Formula & Space group & Case & Theory & Result \\
\hline
AsMg₂RbSe & I4̄m2 & (001) plane strained biaxially by -1% & DFT (PBEsol) & E_strained − E_unstrained 1.462 meV/atom; average of the two in-plane principal stresses (tension taken as positive) -0.728 GPa \\
Fe₃Mn₂ & Fmmm & uniaxial strain ε = -2.4% along [010] & MEAM (force field) & E_strained − E_unstrained 3.989 meV/atom; uniaxial stress (tension positive) -4.350 GPa \\